Q: What does MS1 give for Bi substituting for As (site 2 of 2) in In7P2As2Sb3 [Cm] (1 in 6) (remark: doubtful: it includes the strain energy of another functional's geometry)?
A: The substitution energy E$_{sub}$ is 0.64 eV.

Task: estimate the hybrid DFT (HSE06) result for an Ag substitutional on Ni in Ni1 Ta1 [No. 194] (1 in 18).
Answer: substitution energy E$_{sub}$ 1.77 eV